Computed values

With PBEsol, we obtain for Ti3NbCo8Al4 in Pm-3m (remark: doubtful) an energy relative to the composition-weighted average of TiCo2Al and NbCo2Al in their Fm-3m forms of 0.220 meV atom⁻¹.